Calculated properties

Q: What does PBEsol give for the (11-20) surface of ordered KCl0.5Br0.5 in R-3m (4.5 Å film)?
A: The mean distance to the closest neighbouring atom is 2.997 Å, the distance between the top and bottom atomic planes of the slab is 2.460 Å and the separation of the closest pair of atoms is 2.954 Å.

Q: What does LDA give for the (11-20) surface of InCuPI in R3m (14.5 Å film)?
A: The mean distance to the closest neighbouring atom is 2.352 Å, the distance between the top and bottom atomic planes of the slab is 13.07 Å and the separation of the closest pair of atoms is 2.168 Å.

Task: estimate the PBEsol result for the (100) surface of MoTa in Cmmm (8.0 Å film).
Answer: mean distance to the closest neighbouring atom 2.654 Å, distance between the top and bottom atomic planes of the slab 6.241 Å and separation of the closest pair of atoms 2.597 Å

Task: estimate the PBE result for the (110) surface of rock salt magnesium selenide in Fm-3m (5.8 Å film).
Answer: mean distance to the closest neighbouring atom 2.690 Å, distance between the top and bottom atomic planes of the slab 3.941 Å and separation of the closest pair of atoms 2.623 Å